| compound | space group | case | method | remark | substitution energy E_sub [eV] |
|---|---|---|---|---|---|
| K3AlO3 | C2/m, No. 12 | substitutional cadmium impurity at the aluminum site (CdAl), on 1 of 4 sublattice sites | r²SCAN | - | 7.2 |
| ordered Ga0.625Al0.375P0.625As0.375 | Pm, No. 6 | substitutional silicon impurity at the phosphorus site (SiP) (site 5 of 5), on 1 of 10 sublattice sites | r2SCAN+SOC | - | 1.5 |
| AuCuGa2O4 | P-6m2, No. 187 | substitutional platinum impurity at the copper site (PtCu), on 1 of 4 sublattice sites | HSE | - | 1.3 |
| Ga6AlSb7 | P1 | Zn substituting for Ga (site 5 of 6), 1 in 12 | DFT-LDA | doubtful: it includes the strain energy of another functional's geometry | 0.3 |
| ordered CdS0.1Se0.5Te0.4 | P1, No. 1 | substitutional arsenic impurity at the tellurium site (AsTe) (site 1 of 4), on 1 of 8 sublattice sites | r²SCAN | - | 1.4 |
| Ti4MnSe8 | R-3m, No. 166 | substitutional tin impurity at the titanium site (SnTi) (site 2 of 2), on 1 of 16 sublattice sites | r²SCAN | doubtful | 2.8 |
| YPdZn | P31m | In substituting for Zn, 1 in 9 | vdW-DF-cx | doubtful: it includes the strain energy of another functional's geometry | -0.2 |
| Sb2Se2Te | R3m | Br substituting for Se (6-fold site), 1 in 14 | PET-OMat-S (machine-learned potential) | doubtful: it includes the strain energy of another functional's geometry | -0.3 |
| Li2BeSiTe4 | I-4, No. 82 | substitutional aluminum impurity at the beryllium site (AlBe), on 1 of 4 sublattice sites | PET-OMat-S (machine-learned potential) | - | 0.1 |
| MnZnTi2O6 | R3, No. 146 | substitutional indium impurity at the zinc site (InZn), on 1 of 4 sublattice sites | optPBE-vdW | doubtful: it includes the strain energy of another functional's geometry | 1.2 |
| Ba3Mg2Zn | P4/mmm, No. 123 | substitutional cadmium impurity at the zinc site (CdZn), on 1 of 4 sublattice sites | rev-vdW-DF2 | doubtful: it includes the strain energy of another functional's geometry | -0.3 |
| Sc5Sb3S | P-31m | P substituting for S, 1 in 6 | r²SCAN | - | 1.2 |